DFT results

[Mn(C2H8N2)2(H2O)2]2+ (solvent: water), octahedral, sextet, ligand bound by 4 amine N; ligand, in any protonation state: ethylenediamine | ωB97M-V/SMD//B3LYP-D4 with no outer waters | smallest Wiberg bond order of the Mn–N(amine) bonds to the ligand 0.17 | max WBI(Mn–N_amine) to the ligand 0.18 | Mn–OH2 Wiberg bond index 0.13